DFT results

| formula | space group | case | theory | remark | result |
|---|---|---|---|---|---|
| MgY3C | Pm-3m | - | AM05 | - | cell volume per atom 24.0 Å3/atom |
| Zr2GaSb3 | No. 115 | - | r2SCAN meta-GGA | - | cell volume per atom 22.6 Å3/atom |
| Ni3Si | Pm-3m | +2% uniaxial strain along [110] | rev-vdW-DF2 | - | lowest optical phonon frequency at Γ (imaginary shown as negative) 184.8 cm^-1 |
| CaZrCo2 | No. 123 | - | DFT (PBEsol) | - | cell volume per atom 16.8 Å3/atom |
| ScIr2In | No. 225 | - | DFT (PBEsol) | doubtful: differences from other cells or methods may come from unequal k-meshes, smearings or other settings | G_H 70.72 GPa; Hill-averaged Young's modulus 189.5 GPa; stiffness matrix element C11 241.1 GPa; stiffness matrix element C12 175.4 GPa |
| SrCaS2O8 | No. 148 | - | DFT (PBEsol) | - | m_h* (harmonic average over directions) 2.736 m_0; G_H 26.32 GPa; Hill-averaged Young's modulus 68.29 GPa; stiffness matrix element C11 95.31 GPa; stiffness matrix element C12 49.19 GPa |
| NbNiCo4 | No. 216 | on the lattice of NbRhCo4 | DFT (PBEsol) | - | nearest-neighbor distance averaged over all atoms 2.457 angstrom; average of the 16 shortest interatomic distances from the Ni site 2.764 angstrom |
| YRhZn | Cmcm | - | DFT (PBEsol) | - | longitudinal wave speed c_L in a polycrystal 4.702 km s⁻¹; polycrystalline shear wave velocity 2.372 km s⁻¹; elastic Debye temperature θ_D 300.7 K |